crystal & space group & functional & remark & result \\
\hline
MgFe(SeO4)2 & I-4m2 & HSE06 & - & calculated direct gap E$_{g}$^dir 2.61 eV \\
Mg$_{2}$Pd$_{2}$Sn & Immm & r2SCAN & - & electric field gradient (EFG) V$_{zz}$ at magnesium nuclei 0.88 ×10²¹ V/m²; asymmetry parameter η of the Mg EFG tensor 0.95; modulus of the magnesium nuclear quadrupole coupling e²Qq/h 4.22 MHz; highest nuclear quadrupole resonance frequency of magnesium 1.12 MHz; electric field gradient (EFG) V$_{zz}$ at palladium nuclei -7.89 ×10²¹ V/m²; asymmetry parameter η of the Pd EFG tensor 0.98 \\
TiCu$_{7}$Al$_{5}$ & Imm2 & r2SCAN & - & free-carrier plasma frequency 4.22 eV; rms Fermi velocity ⟨v_F²⟩^(1/2) 5.36 ×10⁵ m/s; ρ·λ 15.8 ×10⁻¹⁶ Ω m²; lowest Drude plasma frequency 3.76 eV; ω$_{p}$,max 5.03 eV; resistivity scaling figure of merit ρλ for the best axis 11.3 ×10⁻¹⁶ Ω m² \\
YbGa$_{5}$ & I4/mmm & r2SCAN & - & interband imaginary permittivity ε″ at 3 eV 26; interband imaginary permittivity ε″ at 5 eV 6.4 \\
LaAg$_{3}$Al$_{2}$ & Cmcm & r2SCAN & - & Re(ε) at 633 nm -3.0; ε$_{2}$ at 633 nm 19 \\
NiPt & C2/m & r2SCAN & - & resistivity–mean free path product along the worst axis 8.70 ×10⁻¹⁶ Ω m²; transport spin polarization 22 % \\
LaRuSbO & P4/nmm & r2SCAN & - & Re(ε) at 633 nm 1.6; ε$_{2}$ at 633 nm 19 \\
Cd$_{2}$CoNpO$_{6}$ & P2$_{1}$/c & r2SCAN+U & - & enthalpy of formation -2.06 eV per atom \\
La$_{6}$RuZn$_{5}$ & Immm & r2SCAN & - & electric field gradient (EFG) V$_{zz}$ at ruthenium nuclei 3.72 ×10²¹ V/m²; asymmetry parameter η of the Ru EFG tensor 0.56; modulus of the ruthenium nuclear quadrupole coupling e²Qq/h 41.4 MHz; highest nuclear quadrupole resonance frequency of ruthenium 11.8 MHz \\
La$_{5}$S$_{7}$ & C2/m & r2SCAN+rVV10 & metallic, and in good metals electrons carry most of the heat & Pugh ratio (K/G) 2.33; longitudinal sound velocity 4.87 km/s; transverse elastic wave velocity v$_{t}$ 2.54 km/s; average sound velocity 2.84 km/s; Debye temperature θ$_{D}$ 283 K; κ$_{L}$,min 0.62 W/(m·K) \\
Y$_{3}$NiGa$_{10}$ & Pmmm & r2SCAN & - & Re(ε) at 633 nm 3.0; ε$_{2}$ at 633 nm 27 \\
BaCaSn$_{6}$ & P$\bar{6}$m2 & r2SCAN & - & mean Bader basin volume V$_{Bader}$ of Ba 27.0 Å3; mean Bader basin volume V$_{Bader}$ of Ca 16.7 Å3; mean Bader basin volume V$_{Bader}$ of Sn 32.7 Å3 \\
TlScSeS & R3m & r2SCAN+rVV10 & - & conduction-band effective mass 0.51 m0 \\
CaLa$_{2}$Zn$_{2}$ & Cmcm & r2SCAN & - & net magnetic moment μ 0.00 μB per atom \\
HfFeP & P$\bar{6}$2m & r2SCAN & - & shear modulus 111 GPa; E-modulus 278 GPa; Poisson coefficient 0.25; crystal density 10.5 g/cm3; bulk modulus 185 GPa; universal anisotropic index 0.26 \\
Li6NbO6Rb & No. 166 & r2SCAN & - & conduction-band effective mass 5.40 m0 \\
HfMn$_{6}$Co$_{6}$ & Immm & r2SCAN & - & mean Bader basin volume V$_{Bader}$ of Hf 15.0 Å3; mean Bader basin volume V$_{Bader}$ of Mn 12.9 Å3; mean Bader basin volume V$_{Bader}$ of Co 13.2 Å3 \\
ZnPt$_{12}$O$_{16}$ & Fm$\bar{3}$ & HSE06 & - & calculated E$_{gap}$ with SO coupling 0.00 eV \\
La2NiIrGa & P4/nmm & r2SCAN & - & absorption cross section per unit volume of a small sphere in water from 400 to 700 nm 15 μm²/μm³; absorption cross section per unit volume of a small sphere in water from 700 to 1350 nm 5.1 μm²/μm³ \\
MnRh$_{2}$Pt & P4/mmm & r2SCAN & - & cell volume per atom 14.1 Å³ per atom \\
Sc$_{5}$CBi$_{2}$Sb & P4/mmm & r2SCAN & - & Sc 3d orbital occupancy per atom 1.8; occupied Sc 3d band center relative to the Fermi level -2.47 eV; C 2p orbital occupancy per atom 3.5; occupied C 2p band center relative to the Fermi level -3.11 eV; Bi 6s orbital occupancy per atom 1.7; occupied Bi 6s band center relative to the Fermi level -11.78 eV \\
Al$_{6}$C$_{3}$N$_{2}$ & R$\bar{3}$m & r2SCAN & - & interband imaginary permittivity ε″ at 3 eV 1.2; interband imaginary permittivity ε″ at 5 eV 4.7 \\
FePd$_{3}$Zn$_{2}$ & P4/mmm & r2SCAN & - & cell volume per atom 13.9 Å³ per atom \\
K$_{7}$CaLu$_{2}$B$_{15}$O$_{30}$ & R32 & r2SCAN & - & K 3p orbital occupancy per atom 6.0; centroid of the occupied K 3p PDOS (E$_{VBM}$ = 0) -11.46 eV; Lu 5d orbital occupancy per atom 1.2; centroid of the occupied Lu 5d PDOS (E$_{VBM}$ = 0) -2.75 eV; Lu 4f orbital occupancy per atom 14; centroid of the occupied Lu 4f PDOS (E$_{VBM}$ = 0) -1.09 eV \\
C$_{12}$H$_{20}$CuN$_{10}$O$_{6}$ & P$\bar{1}$ & r2SCAN+rVV10 & - & Cu 3d orbital occupancy per atom 9.3; centroid of the occupied Cu 3d PDOS (E$_{VBM}$ = 0) -2.15 eV; C 2p orbital occupancy per atom 2.7; centroid of the occupied C 2p PDOS (E$_{VBM}$ = 0) -5.22 eV; O 2p orbital occupancy per atom 4.5; centroid of the occupied O 2p PDOS (E$_{VBM}$ = 0) -3.25 eV \\
WMo$_{2}$Te$_{2}$Se$_{2}$S$_{2}$ & P3m1 & r2SCAN+rVV10 & - & cell volume per atom 21.9 Å³ per atom \\
2H-CuFeO$_{2}$ & P6$_{3}$/mmc & r2SCAN+U & - & mean Bader basin volume V$_{Bader}$ of Cu 14.7 Å3; mean Bader basin volume V$_{Bader}$ of Fe 7.6 Å3; mean Bader basin volume V$_{Bader}$ of O 11.7 Å3 \\
C$_{8}$H$_{10}$K$_{2}$O$_{10}$ & P2$_{1}$/c & r2SCAN+rVV10 & - & mean Bader basin volume V$_{Bader}$ of K 19.1 Å3; mean Bader basin volume V$_{Bader}$ of H 3.2 Å3; mean Bader basin volume V$_{Bader}$ of C 6.1 Å3; mean Bader basin volume V$_{Bader}$ of O 17.0 Å3 \\
Mg$_{4}$NCl$_{5}$ & C2/m & HSE06 & - & calculated direct gap E$_{g}$^dir 4.82 eV; calculated E$_{gap}$ with SO coupling 4.82 eV \\
KZnIn$_{6}$ & P4/mmm & r2SCAN & - & unscreened free-carrier plasma energy ħω_p 3.98 eV; minimum Drude plasma frequency over polarization directions 2.77 eV; energy of the lowest-lying plasmon 10.63 eV; −ε$_{1}$/ε$_{2}$ at 633 nm 0.41; solar absorptivity of the opaque material 30 %; VLT (10 nm film) 20 % \\
Ca5Sb2 & C2/c & r2SCAN+rVV10 & - & enthalpy of formation -0.83 eV per atom \\
LiCd$_{2}$CrF$_{8}$ & Cmmm & r2SCAN+U & - & average on-site plus induced spin moment μ$_{s}$ per Cr 3 Bohr magnetons \\